DFT results

RPBE run on ZrSi5N8 [I-4, #82] (remark: doubtful) finished: hole eff. mass (directional harmonic avg.) = 1.601 m_0
PET-OMat-S (machine-learned potential) run on RuNi2Ge (ruthenium nickel germanide) [Fm-3m, #225] finished: formation energy per atom = 0.09 eV atom⁻¹